DFT results

| Crystal | System | Method | Formed Te-Sb bond length in the final state (FS) [angstrom] | Formed C-Ga bond length in the final state (FS) [angstrom] |
|---|---|---|---|---|
| clean GaSb(110) surface | reaction Te(C2H5)2(g) → TeC2H5* + C2H5* (dissociative adsorption; TeC2H5 goes to the Sb atom and C2H5 to the Ga atom) at two bonded surface atoms (bare Ga and bare Sb), 1.58 nm² slab cell | r2SCAN+rVV10 | 2.90 | 2.01 |